Computed values

## AlSb(001) with a Ho overlayer
r2SCAN with HSE06 band edges results
remark: this method failed a lab check: a barrier's change between two contacts on one III–V crystal; this method failed a lab check: a barrier's change between two nitrides or other such compounds on Si or Ge; 4f levels left out
electron barrier: 0.599 eV
hole barrier: 0.973 eV

## monolayer α-In2Se3 (octahedral In down) on Ir(111)
r2SCAN+rVV10 with HSE06 band edges results
remark: the sheet didn't stay whole; this method failed a lab check: a barrier's change between two contacts, against spectra
electron barrier: -0.279 eV
hole barrier: 1.82 eV

## Ru(0001)/ZnSiO₃(100) contact
r2SCAN+rVV10 with HSE06 band edges results
remark: this method failed a lab check: a barrier's change between two metals on one substrate
electron barrier: 2.43 eV
hole barrier: 3.12 eV

## BaPd(111)/TlAgTe(100) contact
r2SCAN+rVV10 with HSE06 band edges results
remark: this method failed a lab check: a barrier's change between two metals on one substrate
electron barrier: -0.0276 eV
hole barrier: 0.907 eV